Calculated properties

compound; space group; case; theory; result
In5Nb2; -; (100) slab, approximately 10 Å thick; DFT (PBEsol); mean density of states in a window of roughly ±0.2 eV centred on EF 0.838 states/eV per atom
TiV2; P63/mmc; (10-10) surface, 8.7 Å film; DFT (r2SCAN); mean density of states in a window of roughly ±0.2 eV centred on EF 1.409 states/eV per atom
RhRu4Sc5(101) slab; P4/mmm, tetragonal; 9.3 Å thick film; DFT (r2SCAN); mean density of states in a window of roughly ±0.2 eV centred on EF 0.804 states/eV per atom
CoMn3; -; (0001) slab, ca. 8 Å thick, outermost cobalt exchanged for ruthenium; hybrid DFT (HSE06); mean density of states in a window of roughly ±0.2 eV centred on EF 0.549 states/eV per atom
In5Y4Sr; P4/mmm, tetragonal; -; DFT (PBEsol); "mean density of states in a window of roughly ±0.2 eV centred on EF 0.577 states/eV per atom; G_VRH 20.82 GPa; polycrystalline Young's modulus (Hill) 55.37 GPa; elastic stiffness constant C11 60.21 GPa; elastic stiffness constant C12 52.24 GPa; elastic stiffness constant C13 49.11 GPa"
Co3Si; -; (100) slab, approximately 8 Å thick; hybrid DFT (HSE06); "mean density of states in a window of roughly ±0.2 eV centred on EF 0.172 states/eV per atom; spin polarisation of the electronic states near the Fermi level 27.73 %; maximum atom-resolved spin moment 1.821 μB"
Pd3Ta2; I4/mmm, tetragonal; -; DFT (PBEsol); "mean density of states in a window of roughly ±0.2 eV centred on EF 0.660 states/eV per atom; G_VRH 81.14 GPa; polycrystalline Young's modulus (Hill) 216.5 GPa; elastic stiffness constant C11 357.8 GPa; elastic stiffness constant C12 114.1 GPa; elastic stiffness constant C13 173.8 GPa"
HfZr2C3; -; (10-10) film, about 11 Å thick ({211} on the underlying cubic axes), with B for the outermost C; DFT (r2SCAN); mean density of states in a window of roughly ±0.2 eV centred on EF 0.235 states/eV per atom